Calculated properties

crystal of GaAs grown at anion share 0.35 and a temperature of 800 °C, with beryllium doping of 10^18.02 per cm³
functional: VASP (PBEsol with hybrid band edges)
log₁₀(p/cm⁻³): 17.98
log10(compensating charge concentration [cm^-3]): 13.47
log₁₀(solubility/cm⁻³): 19.78
supersaturation Δμ: -0.758 eV